Task: estimate the r2SCAN meta-GGA result for Hf₃Pb (I4/mmm).
Answer: density 13.80 g/cm³, energy above competing phases 16 meV/atom, cohesive energy 5.55 eV/atom and states at Fermi level 0.67 per eV per atom

Task: estimate the HSE06 hybrid DFT result for Rb2LiVO4 (Cc).
Answer: computed least direct gap 5.59 eV

Task: estimate the mBJ result for NaMgAs (P4/nmm).
Answer: computed band gap in mBJ 2.38 eV

Q: What does r²SCAN+U give for Li₃WO₄ (P1̄)?
A: The volume is 9.0 Å³ per atom.